| crystal | case | theory | remark | result |
|---|---|---|---|---|
| solid Ir(hfac)(C2H4)2 | molecular crystal, space group Pnma, 4 formula units per primitive cell, hypothetical packing copied from the Rh analogue | PBE0-D4//rev-vdW-DF2 | the same calculation in rev-vdW-DF2 missed its lab check on differences between like compounds | E_sub (no ZPE or thermal corrections) 83.6 kJ mol⁻¹; heat of sublimation at 298 K (approximated as static energy − 2RT) 78.7 kJ mol⁻¹; D4 term of the sublimation energy excluding zero-point and thermal effects 99.8 kJ mol⁻¹ |
| solid Zn(C14H28N3OS)2 (C14H28N3OS has SMILES CC(C)N(C(=O)N=C([S-])N(C(C)C)C(C)C)C(C)C) | crystal type: molecular, space group: P21, formula units per primitive cell: 2 | r2SCAN+rVV10//rev-vdW-DF2 | the same calculation in rev-vdW-DF2 missed its lab check on differences between like compounds | E_sub (no ZPE or thermal corrections) 187.6 kJ mol⁻¹; ΔH_subl at T = 298 K 184.9 kJ mol⁻¹ |
| solid Al(C14H28NSi3)(Et)2 (C14H28NSi3 has SMILES C[Si](C)(C)[C-]([Si](C)(C)C)[Si](C)(C)c1ccccn1) | molecular solid, space group: P-1, formula units per primitive cell: 2 | PBE0-D4//rev-vdW-DF2 | the same calculation in rev-vdW-DF2 missed its lab check on differences between like compounds | E_sub (no ZPE or thermal corrections) 119.5 kJ mol⁻¹; heat of sublimation at 298 K (approximated as static energy − 2RT) 114.6 kJ mol⁻¹; D4 term of the sublimation energy excluding zero-point and thermal effects 128.9 kJ mol⁻¹ |
| solid Hf(C12H26N2O2)(OiPr)2 (C12H26N2O2 has SMILES CN(CCN(C)CC(C)(C)[O-])CC(C)(C)[O-]) | molecular crystal, P-1 symmetry, primitive-cell Z = 2, hypothetical structure with the Ti analogue as template | r2SCAN-D4//rev-vdW-DF2 | the same calculation in rev-vdW-DF2 missed its lab check on differences between like compounds | E_sub (no ZPE or thermal corrections) 108.7 kJ mol⁻¹; heat of sublimation at 298 K (approximated as static energy − 2RT) 103.8 kJ mol⁻¹; D4 term of the sublimation energy excluding zero-point and thermal effects 74.9 kJ mol⁻¹ |
| sublimation 1/2 Au2(C10H17N2)2(s) → AuC10H17N2(g) (C10H17N2 has SMILES CC1(C)CC2CC(C)(C)[N-]C2=N1) | molecular crystal, space group Pbca, Z = 4 | r2SCAN-D4//rev-vdW-DF2 | the same calculation in rev-vdW-DF2 missed its lab check on differences between like compounds | E_sub (no ZPE or thermal corrections) 356.4 kJ mol⁻¹; heat of sublimation at 298 K (approximated as static energy − 2RT) 351.4 kJ mol⁻¹ |
| solid Ga(py)Br3 | molecular crystal, space group P21/c, 4 formula units per primitive cell | r2SCAN-D4//rev-vdW-DF2 | the same calculation in rev-vdW-DF2 missed its lab check on differences between like compounds | E_sub (no ZPE or thermal corrections) 109.8 kJ mol⁻¹; heat of sublimation at 298 K (approximated as static energy − 2RT) 104.8 kJ mol⁻¹; D4 term of the sublimation energy excluding zero-point and thermal effects 50.1 kJ mol⁻¹ |
| solid Hf(C6H10NO)2(NEt2)2 (C6H10NO has SMILES CN=C(C)C=C(C)[O-]) | molecular crystal, C2/c symmetry, primitive-cell Z = 2, hypothetical structure with the Zr analogue as template | rev-vdW-DF2 | this method missed its lab check on differences between like compounds; this functional's sublimation energies depend on the pseudopotentials | E_sub (no ZPE or thermal corrections) 134.9 kJ mol⁻¹; heat of sublimation at 298 K (approximated as static energy − 2RT) 129.9 kJ mol⁻¹; intermolecular cohesive energy (molecules fixed in their crystal conformation) 140.5 kJ mol⁻¹; negative of the monomer deformation energy in the crystal (−E_def) -5.6 kJ mol⁻¹ |
| sublimation Ga2(NMe2)4(Me)2(s) → Ga2(NMe2)4(Me)2(g) | molecular crystal, P21/c, Z = 4 (primitive cell), ordered model of the disordered structure | rev-vdW-DF2 | this method missed its lab check on differences between like compounds; this functional's sublimation energies depend on the pseudopotentials | E_sub (no ZPE or thermal corrections) 106.7 kJ mol⁻¹; ΔH_subl at T = 298 K 103.2 kJ mol⁻¹; intermolecular cohesive energy (molecules fixed in their crystal conformation) 108.8 kJ mol⁻¹; negative of the monomer deformation energy in the crystal (−E_def) -2.1 kJ mol⁻¹ |
| solid Mg(thd)2(tmeda) | molecular crystal, P21/c, Z = 4 (primitive cell), ordered model of the disordered structure | r2SCAN+rVV10//rev-vdW-DF2 | the same calculation in rev-vdW-DF2 missed its lab check on differences between like compounds | E_sub (no ZPE or thermal corrections) 142.2 kJ mol⁻¹; heat of sublimation at 298 K (approximated as static energy − 2RT) 137.3 kJ mol⁻¹ |
| solid Al(C12H28NSi2)2(Me) (C12H28NSi2 has SMILES CC(C)(C)C(=C[Si](C)(C)C)[N-][Si](C)(C)C) | molecular solid, space group: P21/c, formula units per primitive cell: 4 | r2SCAN+rVV10//rev-vdW-DF2 | the same calculation in rev-vdW-DF2 missed its lab check on differences between like compounds | E_sub (no ZPE or thermal corrections) 146.5 kJ mol⁻¹; heat of sublimation at 298 K (approximated as static energy − 2RT) 141.6 kJ mol⁻¹ |
| solid Al2(C8H20N3)H5 (C8H20N3 has SMILES CN(C)CC[N-]CCN(C)C) | crystal type: molecular, space group: P212121, formula units per primitive cell: 4 | r2SCAN+rVV10//rev-vdW-DF2 | the same calculation in rev-vdW-DF2 missed its lab check on differences between like compounds | E_sub (no ZPE or thermal corrections) 117.3 kJ mol⁻¹; heat of sublimation at 298 K (approximated as static energy − 2RT) 112.3 kJ mol⁻¹ |
| solid Mo(C5H4tBu)2H2 | molecular solid, space group: P-1, formula units per primitive cell: 2 | r2SCAN-D4//rev-vdW-DF2 | the same calculation in rev-vdW-DF2 missed its lab check on differences between like compounds | E_sub (no ZPE or thermal corrections) 107.1 kJ mol⁻¹; heat of sublimation at 298 K (approximated as static energy − 2RT) 102.1 kJ mol⁻¹; D4 term of the sublimation energy excluding zero-point and thermal effects 73.9 kJ mol⁻¹ |